First-principles data

Calculations on Ce3CuGeS7 (space group P63) with r2SCAN meta-GGA yield an effective mass of electrons in the (001) plane of 22 m_e and an electron effective mass along c of 9.7 m_e.
With r2SCAN+rVV10, we obtain for monoclinic LiBeGaCl4 (space group P21/m) an electron effective mass at 9° from c* of 0.77 m_e, an effective electron mass in the b direction of 1.0 m_e and an electron effective mass along a direction 9° from [100] of 2.6 m_e.
With r2SCAN+rVV10, we obtain for trigonal TlGaAl2Cl8 (space group P-3m1) an effective mass of electrons in the (001) plane of 0.62 m_e and an electron effective mass along c of 8.0 m_e.
Calculations on tetragonal BaReO4 (space group I41/a) with r2SCAN meta-GGA yield an effective mass of electrons in the (001) plane of 3.1 m_e and an electron effective mass along c of 19 m_e.
With r2SCAN meta-GGA, we obtain for Sr2BN2F (space group Pnma) an effective electron mass in the b direction of 0.42 m_e, an electron effective mass along c of 0.49 m_e and an effective electron mass in the a direction of 0.53 m_e.
With r2SCAN meta-GGA, we obtain for orthorhombic Rb3InH6 (space group Cmc21) an effective electron mass in the a direction of 0.59 m_e, an effective electron mass in the b direction of 0.68 m_e and an electron effective mass along c of 1.1 m_e.
With r2SCAN meta-GGA, we obtain for monoclinic barium azide (space group P21/m) an effective electron mass in the a direction of 0.80 m_e, an effective electron mass in the b direction of 1.2 m_e and an effective electron mass along c* of 15 m_e.
Calculations on GaC5NH5I3 (space group P-1) with r2SCAN+rVV10 yield an electron effective mass m_e* at 6° from c of 3.8 m_e, an electron effective mass along a direction 16° from [100] of 22 m_e and an effective electron mass at 12° to the b* axis of 42 m_e.